the gas-phase reaction Rh(thd)(CO)2 → Rh(CO)2 + thd, thd: 2,2,6,6-tetramethyl-3,5-heptanedionato
functional: PBE0-D3(BJ)
initial-state Rh-O bond length for the ligand that is lost: 2.017 Å
total Wiberg-Mayer bond index to the leaving ligand: 0.64
q_Bader(leaving ligand) in the reactant: -0.59 e
electronic dissociation energy to unrelaxed fragments: 496 kJ mol⁻¹

gas-phase reaction Rh(tfac)3 → Rh(tfac)2 + tfac, tfac: trifluoroacetylacetonato
functional: PBE0-D3(BJ)
initial-state Rh-O bond length for the ligand that is lost: 1.990 Å
total Wiberg-Mayer bond index to the leaving ligand: 0.84
q_Bader(leaving ligand) in the reactant: -0.52 e
electronic dissociation energy to unrelaxed fragments: 445 kJ mol⁻¹

gas-phase reaction Rh(acac)(C2H4)2 → Rh(C2H4)2 + acac, acac: acetylacetonato
functional: PBE0-D3(BJ)
initial-state Rh-O bond length for the ligand that is lost: 2.037 Å
total Wiberg-Mayer bond index to the leaving ligand: 0.69
q_Bader(leaving ligand) in the reactant: -0.61 e
electronic dissociation energy to unrelaxed fragments: 485 kJ mol⁻¹

the gas-phase reaction Rh(thd)(cod) → Rh(cod) + thd, cod: 1,5-cyclooctadiene, thd: 2,2,6,6-tetramethyl-3,5-heptanedionato
functional: PBE0-D3(BJ)
initial-state Rh-O bond length for the ligand that is lost: 2.032 Å
total Wiberg-Mayer bond index to the leaving ligand: 0.69
q_Bader(leaving ligand) in the reactant: -0.63 e
electronic dissociation energy to unrelaxed fragments: 492 kJ mol⁻¹